Nb2CrMn3 (R-3m, rhombohedral)
functional: r2SCAN
net spin moment: 0.77 μ_B/atom

KCuMnCl6 (C2, monoclinic)
functional: r2SCAN+U+rVV10
⟨q_Bader⟩(K): 0.87 e
⟨q_Bader⟩(Cu): 1.03 e
⟨q_Bader⟩(Mn): 1.61 e
⟨q_Bader⟩(Cl): -0.59 e

SrCaBi (P4/nmm, tetragonal)
functional: r2SCAN+rVV10
saturation magnetisation μ_0M_s: 0.11 T
spin polarization of the density of states at the Fermi level: 86 %

NbBe3 (R-3m, rhombohedral)
functional: r2SCAN
intraband plasma frequency: 3.28 eV
r.m.s. Fermi speed: 3.92 ×10⁵ m/s
interconnect figure of merit ρλ: 19.2 ×10⁻¹⁶ Ω m²
minimum plasma energy ħω_p: 2.84 eV
Drude plasma energy (maximum over directions): 3.48 eV
figure of merit ρλ along the optimal transport axis: 17.4 ×10⁻¹⁶ Ω m²

KSrBeCl5 (C2/c, monoclinic)
functional: r2SCAN+rVV10
average atomic basin volume of potassium from Bader analysis: 22.8 Å3
average atomic basin volume of strontium from Bader analysis: 18.8 Å3
average atomic basin volume of beryllium from Bader analysis: 1.9 Å3
average atomic basin volume of chlorine from Bader analysis: 36.0 Å3

wurtzite HgS
functional: r2SCAN+rVV10
bulk/shear modulus ratio: 4.65
longitudinal elastic wave velocity (v_l): 3.24 km/s
transverse elastic wave velocity v_t: 1.32 km/s
mean acoustic wave velocity: 1.50 km/s
Debye temperature T_D: 151 K
minimum phonon thermal conductivity: 0.38 W/m-K
measured: HgS (cinnabar, P3121): longitudinal speed of sound 2.4 km/s, transverse speed of sound 1.27 km/s; HgS (phase not stated): Debye temperature 152 K (calorimetric, extrapolated to 0 K)

CuZr5S10 (P1)
functional: r2SCAN
remark: metallic, and in good metals electrons carry most of the heat
bulk/shear modulus ratio: 1.61
longitudinal elastic wave velocity (v_l): 4.46 km/s
transverse elastic wave velocity v_t: 2.60 km/s
mean acoustic wave velocity: 2.88 km/s
Debye temperature T_D: 306 K
minimum phonon thermal conductivity: 0.68 W/m-K

MgCN2 (R-3m, rhombohedral)
functional: r2SCAN
EFG V_zz (N): 1.97 ×10²¹ V/m²
asymmetry parameter of the electric field gradient at N: 0.00
N quadrupolar coupling magnitude: 0.974 MHz
maximum nitrogen nuclear quadrupole resonance (NQR) frequency: 0.730 MHz

ScZrPt2Sn2 (R3m, rhombohedral)
functional: r2SCAN
average atomic basin volume of scandium from Bader analysis: 11.4 Å3
average atomic basin volume of zirconium from Bader analysis: 14.8 Å3
average atomic basin volume of platinum from Bader analysis: 27.8 Å3
average atomic basin volume of tin from Bader analysis: 24.1 Å3

PrPdSb2 (P4/nmm, tetragonal)
functional: r2SCAN+rVV10
average atomic basin volume of praseodymium from Bader analysis: 21.1 Å3
average atomic basin volume of palladium from Bader analysis: 19.4 Å3
average atomic basin volume of antimony from Bader analysis: 29.5 Å3

BaP10 (Cmc2_1, orthorhombic)
functional: r2SCAN shifted to the HSE06 gap
index of refraction for a-polarized light (589 nm): 3.51
index of refraction for b-polarized light (589 nm): 3.27
n_c(589 nm): 3.96

Li3CaCoN3 (R-3, rhombohedral)
functional: r2SCAN
number of electrons in occupied 3d states per Co atom: 7.1
DOS-weighted average of E − E_F over occupied Co 3d states: -4.33 eV
number of electrons in occupied 2p states per N atom: 4.6
DOS-weighted average of E − E_F over occupied N 2p states: -2.87 eV

CuCr2O4H (P-6m2, hexagonal)
functional: r2SCAN+U
net spin moment: 0.00 μ_B/atom

Ca2NAt (R-3m, rhombohedral)
functional: r2SCAN
VB1–VB2 splitting: 0.00 eV

KBeCrS3 (Cmcm)
functional: r2SCAN
Be quadrupolar coupling magnitude: 0.312 MHz
maximum beryllium nuclear quadrupole resonance (NQR) frequency: 0.167 MHz
EFG V_zz (Cr): 3.60 ×10²¹ V/m²
asymmetry parameter of the electric field gradient at Cr: 0.32
Cr quadrupolar coupling magnitude: 13.1 MHz
maximum chromium nuclear quadrupole resonance (NQR) frequency: 6.65 MHz

C10H24BrN2NaO5 (C2, monoclinic)
functional: r2SCAN+rVV10
elastic stiffness constant C11: 26.8 GPa
elastic stiffness constant C12: 15.4 GPa
elastic stiffness constant C13: 15.3 GPa
elastic stiffness constant C22: 31.7 GPa
elastic stiffness constant C23: 13.8 GPa
elastic stiffness constant C33: 28.3 GPa